First-principles data

Task: estimate the r²SCAN result for Ag in dilute solid solution in MgZr<sub>3</sub>N<sub>4</sub> (space group I4/mmm).
Answer: ΔH<sub>sol</sub>(Ag) 2.32 eV, dissolution energy of silver at saturation 2.32 eV and misfit volume of Ag 2.7 Å^3

Q: What does r²SCAN give for Ag in dilute solid solution in Co<sub>8</sub>Ga (space group I4/mmm)?
A: The ΔH<sub>sol</sub>(Ag) is 1.33 eV, the dissolution energy of silver at saturation is 1.33 eV and the misfit volume of Ag is 3.6 Å^3.

Task: estimate the r²SCAN result for Ag in dilute solid solution in Ti<sub>6</sub>CN (space group P-31c).
Answer: ΔH<sub>sol</sub>(Ag) 2.12 eV, dissolution energy of silver at saturation 2.25 eV and misfit volume of Ag -0.2 Å^3

Task: estimate the DFT-LDA result for Ag in dilute solid solution in FeB-type TiSi.
Answer: ΔH<sub>sol</sub>(Ag) 1.82 eV, dissolution energy of silver at saturation 1.82 eV and misfit volume of Ag 7.3 Å^3

Task: estimate the r²SCAN result for Ag in dilute solid solution in WRu<sub>3</sub> (space group P6<sub>3</sub>/mmc).
Answer: ΔH<sub>sol</sub>(Ag) 1.29 eV, dissolution energy of silver at saturation 1.29 eV and misfit volume of Ag 2.5 Å^3

Q: What does r²SCAN give for Ag in dilute solid solution in Fe<sub>2</sub>Ir<sub>3</sub> (space group R-3m)?
A: The ΔH<sub>sol</sub>(Ag) is 0.95 eV, the dissolution energy of silver at saturation is 0.95 eV and the misfit volume of Ag is 4.4 Å^3.

Task: estimate the r²SCAN result for a dilute Ag solute in Ti3NbN4 (space group Pm-3m).
Answer: ΔH<sub>sol</sub>(Ag) 3.18 eV, dissolution energy of silver at saturation 3.18 eV and misfit volume of Ag 5.6 Å^3

Q: What does r²SCAN give for a dilute Ag solute in CoNi3Si4 (space group Pm)?
A: The ΔH<sub>sol</sub>(Ag) is 1.67 eV, the dissolution energy of silver at saturation is 1.67 eV and the misfit volume of Ag is 8.7 Å^3.

Q: What does r²SCAN give for Ag in dilute solid solution in HfTa<sub>5</sub>Mo<sub>6</sub> (space group Immm)?
A: The ΔH<sub>sol</sub>(Ag) is 0.50 eV, the dissolution energy of silver at saturation is 0.81 eV and the misfit volume of Ag is 2.1 Å^3.

Q: What does r²SCAN give for Ag in dilute solid solution in Ta<sub>4</sub>SiC<sub>2</sub> (space group Cmcm)?
A: The ΔH<sub>sol</sub>(Ag) is 1.42 eV, the dissolution energy of silver at saturation is 1.42 eV and the misfit volume of Ag is 5.1 Å^3.

Q: What does r²SCAN give for Ag in dilute solid solution in C40 TaSi<sub>2</sub>?
A: The ΔH<sub>sol</sub>(Ag) is 1.81 eV, the dissolution energy of silver at saturation is 1.81 eV, the misfit volume of Ag is 7.0 Å^3 and the E<sub>bind</sub>(Ag–vac) is 0.04 eV.

Task: estimate the r²SCAN result for Ag in dilute solid solution in ScTiN<sub>2</sub> (space group R-3m).
Answer: ΔH<sub>sol</sub>(Ag) 2.99 eV, dissolution energy of silver at saturation 2.99 eV and misfit volume of Ag 3.8 Å^3

Q: What does r²SCAN give for Ag in dilute solid solution in Ti<sub>4</sub>N (space group Cmmm)?
A: The ΔH<sub>sol</sub>(Ag) is 1.22 eV, the dissolution energy of silver at saturation is 1.35 eV and the misfit volume of Ag is 0.2 Å^3.